Calculated properties

AlIn₄AgSe₈ (No. 111); r2SCAN; lattice constant a: 5.838 angstrom; c: 11.70 angstrom; ρ: 5.106 g/cm3; average nearest-neighbour interatomic distance: 2.517 angstrom